First-principles data

At the PBE+D3(BJ) level, monoclinic Cl4MgZn (space group C2/m, No. 12) shows a formation enthalpy of -1.6 eV per atom. At the rev-vdW-DF2 level, tetragonal HfN2Zr (space group I41/amd, No. 141) shows a formation enthalpy of -2.1 eV per atom.